Mn3Ni (P4/mmm)
functional: DFT-r2SCAN
remark: the magnetic order is undecided
total magnetic moment per atom: 1.19 μB/atom

VNbF₆ (P2/c, monoclinic)
functional: r2SCAN+U
total magnetic moment per atom: 0.50 μB/atom

V₂Rh₃O₁₀ (P2₁/c, monoclinic)
functional: DFT-r2SCAN
remark: the magnetic order is undecided
total magnetic moment per atom: 0.04 μB/atom

InCo₂Zr₂ (P4/mbm, tetragonal)
functional: DFT-r2SCAN
total magnetic moment per atom: 0.00 μB/atom

Ag2HfSiO5 (Pna21)
functional: r2SCAN+rVV10
total magnetic moment per atom: 0.00 μB/atom

In₂MgSiN₄ (Pna2₁, orthorhombic)
functional: DFT-r2SCAN
total magnetic moment per atom: 0.00 μB/atom

Ga3Te4I (C2)
functional: r2SCAN+rVV10
total magnetic moment per atom: 0.00 μB/atom

RuNaO₃ (R3̄, rhombohedral)
functional: DFT-r2SCAN
total magnetic moment per atom: 0.00 μB/atom

Ti2O3 (C2/m)
functional: r2SCAN+U
total magnetic moment per atom: 0.00 μB/atom

K₁₉Cs₅Te₁₂ (P6̄2m, hexagonal)
functional: HSEsol
total magnetic moment per atom: 0.00 μB/atom

Co₄Mo₃MgGe₄ (P4̄3m, cubic)
functional: r2SCAN+rVV10
total magnetic moment per atom: 0.00 μB/atom

RuGdO₄ (Pc, monoclinic)
functional: DFT-r2SCAN
total magnetic moment per atom: 0.00 μB/atom